Computed values

free-standing (111) slab of monoclinic (P21/c) ZrO$_{2}$ with 2 cation layers, adsorbate density 4 H$_{2}$O/49 Å² on each face by r2SCAN+rVV10 (remark: not checked against measurements) => CN_eff (cation layer 1 from the surface, two-face average) 6.6
a free-standing (110) film of 8 cation layers cut from monoclinic (P21/c) Hf0.5Zr0.5O2, Hf and Zr in alternate planes, with 1 × (O replaced by NH) on each face per 38 Å² cell by r2SCAN+rVV10 (remark: not checked against measurements; sensitive to the arrangement of H) => effective coordination number CN_eff for cation plane 1, starting from the termination with the higher vacuum level 5.3, effective coordination number CN_eff for cation plane 2, starting from the termination with the higher vacuum level 6.5, effective coordination number CN_eff for cation plane 3, starting from the termination with the higher vacuum level 6.7, effective coordination number CN_eff for cation plane 4, starting from the termination with the higher vacuum level 6.7, effective coordination number CN_eff for cation plane 5, starting from the termination with the higher vacuum level 6.7, effective coordination number CN_eff for cation plane 6, starting from the termination with the higher vacuum level 6.7